Q: What does PBEsol give for W2Ru3Ni (space group Cm)?
A: The E_form is 0.1 eV atom⁻¹.

Task: estimate the r2SCAN result for F₆SrTi (space group Fm3̄m).
Answer: E_form -3.9 eV atom⁻¹

Q: What does r2SCAN give for MoO₆RbTe (space group P3̄1c)?
A: The E_form is -1.7 eV atom⁻¹.

Q: What does HSE06 give for Ba5AgZn4 (space group P4/mmm)?
A: The E_form is -0.2 eV atom⁻¹.